{"formula": "YbZnPb", "sg": "P63mc", "case": "(10-10) surface, 12.2 Å film", "xc": "HSE06 hybrid DFT", "calculated bandgap energy [eV]": 0.00}
{"formula": "(100) Ir8Ni2V surface", "sg": "#12", "case": "13.0 Å film", "xc": "HSE06 hybrid DFT", "calculated bandgap energy [eV]": 0.00}
{"formula": "(010) double perovskite La2MgO6Rh surface", "case": "5.6 Å film", "xc": "PBEsol+DMFT", "calculated bandgap energy [eV]": 0.38}
{"formula": "NaBi3O4Br2", "sg": "Amm2", "case": "(110) surface, 3.9 Å film", "xc": "DFT (PBEsol)", "calculated bandgap energy [eV]": 2.58}
{"formula": "(010) InN3ScY surface", "sg": "#59", "case": "7.1 Å film", "xc": "HSE06 hybrid DFT", "calculated bandgap energy [eV]": 2.24}
{"formula": "(001) manganese fluorotitanate surface", "sg": "#225", "case": "11.9 Å film", "xc": "r2SCAN+rVV10", "calculated bandgap energy [eV]": 1.62}
{"formula": "BaPt3", "sg": "R-3m", "case": "(11-20) surface, 4.5 Å film", "xc": "HSEsol+SOC", "remark": "doubtful", "calculated bandgap energy [eV]": 0.36}
{"formula": "BiCa2LaO6", "sg": "#148", "xc": "SOGGA", "calculated bandgap energy [eV]": 2.50}